Q: What does PBE0-D3(BJ)//ωB97X-D3(BJ) give for the reactant complex of the gas-phase oxygen transfer Ru(chd)(CO)2 + N2O → RuO(chd)(CO)2 + N2 (singlet; chd: 1,3-cyclohexadiene) (remark: not checked against measurements)?
A: The enthalpy relative to the separated reactants at 298 K is -57.6 kJ mol⁻¹.

Task: estimate the HSE06 on r2SCAN geometries result for an O atom (bonded to 1 In and 3 Zn; 3.30 Å from the defect) at interstitial H (charge -1; as a hydroxyl; nearest metals Ga at 2.4 Å, Zn at 2.6 Å, In at 2.8 Å, Ga at 3.1 Å and Zn at 3.3 Å) in amorphous form of InGaZnO4 (remark: such values missed their lab check; a learned potential made the glass; metals trap two of the electrons, and in HSE06 such forms are almost never as stable as charge +1; includes a lasting rearrangement of the glass).
Answer: C_Q (e²qQ/h) of ¹⁷O -1.92 MHz

Q: What does r2SCAN meta-GGA give for La-doped antipolar orthorhombic Pbca Hf0.5Zr0.5O2 with 6.25% La on the cation sites and 1.56% charge-compensating O vacancies on the O sites (epitaxial constraint: polar phase (111), biaxial strain +1%, orientation of lowest energy for this phase, 1 SQS, Hf15Zr15La2O63) (remark: not checked against measurements)?
A: The shortest pseudocubic lattice parameter is 5.080 angstrom, the intermediate edge length of the pseudocubic cell is 5.138 angstrom and the max(apc, bpc, cpc) is 5.302 angstrom.

Task: estimate the ωB97M-V//ωB97X-D3(BJ) result for the ionizing electron–SnCl2(AsH3) collision in the gas phase that yields the SnCl2 cation, a neutral AsH3 fragment and 2 free electrons (remark: not checked against measurements).
Answer: thermochemical reaction threshold ΔE(0 K) 10.25 eV

Task: estimate the rev-vdW-DF2 result for an ordered monolayer of the thiol C12H10S (R-SH → RS* + ½ H2, R = biphenyl-4-yl) on pristine W(110) (3.54 molecules/nm², 1 per cell) (remark: not checked against measurements).
Answer: SAM formation energy per molecule vs the unfunctionalized surface and gas-phase precursor (negative if exothermic) -3.18 eV, ΔE_rxn per unit area (vs uncoated surface + gas, negative if exothermic) -11.3 eV/nm² and bare-surface work function Φ0 5.06 eV

Task: estimate the HSE06 hybrid DFT result for H(i)-C(Si) in 3C-silicon carbide [F-43m] (global-minimum configuration found for each charge state) (remark: not checked against measurements).
Answer: CTL (+1/0) referenced to the valence band edge, cell volume changed hydrostatically by -1.5% 1.483 eV, CTL (+1/0) referenced to the valence band edge, cell volume changed hydrostatically by +1.5% 1.460 eV, ε(+1/0) − E_VBM at -2% (001) biaxial strain, lowest-energy orientation 1.409 eV, ε(+1/0) − E_VBM at +2% (001) biaxial strain, lowest-energy orientation 1.304 eV, (+1/0) charge transition level above the VBM at -1% strain under uniaxial stress along [110], most favorable defect orientation 1.401 eV and (+1/0) charge transition level above the VBM at +1% strain under uniaxial stress along [110], most favorable defect orientation 1.421 eV

Task: estimate the r2SCAN+rVV10 result for the band of the O-H stretch of hydrogen-bonded OH bonded to Si (the highest in wavenumber of 3 such; one mode per cell) at the reacting site after the step O-H* + Si(nPr)(OMe)3 → O-Si(nPr)(OMe)2* + MeOH on low-cristobalite SiO2(101) (single-silanol coverage: 4.9 nm⁻²) (supercell cross-section 1.6 nm²) (remark: such values missed their lab check in r2SCAN+rVV10; the product may have lower forms; rough for a hydrogen-bonded group).
Answer: Morse-estimated fundamental ν01 3426 1/cm

Task: estimate the PBEsol ΔSCF on r2SCAN+rVV10 geometries result for an N atom (in C6H6N; bonded to H and C, and to Ga of the surface; accepting an H bond from N, donating an H bond to N) of the adsorbed product of the step NH2* + aniline → NHPh* + NH3 on (10-10)-oriented GaN whose outermost Ga atoms each carry one NH2 and whose outermost N atoms each carry one H (areal coverage of 1.01 per square nanometer) (remark: its lab check passed, but had no case like this; the product may have lower forms).
Answer: EB(N 1s) (adsorbate-free surface E_vac = 0, calibrated to one experimental line) 402.05 eV and EB(N 1s) − EB(substrate N 1s) 0.81 eV

Task: estimate the r2SCAN meta-GGA result for a Ga atom (bonded to 4 O; 2.68 Å from the defect) at interstitial H (charge -1; as a hydroxyl; nearest metals Ga at 2.7 Å, In at 2.7 Å, In at 2.8 Å, In at 2.9 Å and In at 3.1 Å) in amorphous In-Ga-Zn oxide (In:Ga:Zn = 2:2:1) (remark: not checked against measurements; a learned potential made the glass; metals trap two of the electrons, and in HSE06 such forms are almost never as stable as charge +1; without the cell's charged background, about 0.2 eV higher per unit of positive charge; with the core hole its sign may differ).
Answer: initial-state Ga 1s core-level shift (CLS) from the mean Ga binding energy in the defect-free film 0.28 eV and Ga 1s BE shift (initial state only, same atom, defective minus pristine) 0.15 eV

Q: What does PW6B95-D3(BJ)//ωB97X-D3(BJ) give for the gas-phase protolysis Pt(acac)2 + N2H4 → Pt(NH2NH)(acac) + Hacac (Hacac: acetylacetone (enol), acac: acetylacetonate) (remark: the same calculation in ωB97M-V missed its lab check on transition metals' reaction enthalpies)?
A: The ΔrH(298 K) is 65.0 kJ mol⁻¹.

Task: estimate the r2SCAN+rVV10 result for a surface Cu atom (bonded to 9 Cu, and to Sn of the adsorbate; level with the adsorbate-free surface's top heavy atom; one of 2 alike) beside reacted SnCl4 (split into Cl2Sn (on Cu) and 2 × Cl (on Cu)) on pristine Cu(111) (areal coverage of 1.14 per square nanometer) (remark: other products may be lower).
Answer: shortest Cu–Cu bond length 2.45 angstrom, largest bond length d(Cu–Cu) 2.55 angstrom and Cu–Sn bond length to the adsorbate 2.72 angstrom

Q: What does HSE06 (partly with r2SCAN force constants) + T-matrix and Boltzmann transport give for As(Ga) in α-gallium oxide (with 1 × 10²⁰ cm⁻³ of charge-neutral defects) (remark: the same calculation in r2SCAN missed its lab check)?
A: The average defect scattering rate of 1.5 THz phonons from mass contrast alone is 0.0015 ns⁻¹, the average defect scattering rate of 2 THz phonons from mass contrast alone is 0.0054 ns⁻¹, the average defect scattering rate of 3 THz phonons from mass contrast alone is 0.044 ns⁻¹, the average defect scattering rate of 4 THz phonons from mass contrast alone is 0.33 ns⁻¹, the average defect scattering rate of 6 THz phonons from mass contrast alone is 0.51 ns⁻¹ and the average defect scattering rate of 8 THz phonons from mass contrast alone is 0.65 ns⁻¹.

Q: What does r2SCAN-D4//PBE0-D3(BJ) give for the gas-phase reaction BH3(AsH3) → BH3 + AsH3 (remark: this method missed its lab check)?
A: The DH_298 (bond dissociation enthalpy) is 78.2 kJ mol⁻¹.

Q: What does r2SCAN-D4//ωB97X-D3(BJ) give for the gas-phase dissociative electron attachment e⁻ + AlMe2(CF3) → AlMe2 + CF3⁻ (remark: not checked against measurements)?
A: The thermochemical reaction threshold ΔE(0 K) is 1.75 eV.

Q: What does CCSD(T)//PBE0-D3(BJ) give for the gas-phase reaction PH2(SiMe3) → PH + SiHMe3 (remark: not checked against measurements)?
A: The ΔH_rxn at 298 K is 235.3 kJ mol⁻¹.

Q: What does harmonic transition-state theory on rev-vdW-DF2 give for the elementary step Pt(CH3)2* + * → Pt(CH3)* + CH3* on Pt(111) (remark: this method missed its lab check on barriers; no saddle, as the path falls straight to the products)?
A: The log10 of the forward rate constant in s⁻¹ at 200 °C is 8.5, the log10 of the forward rate constant in s⁻¹ at 300 °C is 9.1, the log10 of the forward rate constant in s⁻¹ at 400 °C is 9.6 and the log10 of the reverse rate coefficient in s⁻¹ per surface site at 300 °C, for unit coverages of the reacting species is 8.7.